Mn6Ta3Ti3Ge5Si [Pm] by DFT-r2SCAN -> largest site-resolved magnetic moment 3.21 Bohr magnetons, μ_0M_s 0.70 T, absolute spin polarisation at the Fermi level 9 %, lowest energy among non-FM spin configurations, referenced to FM 34 meV per magnetic atom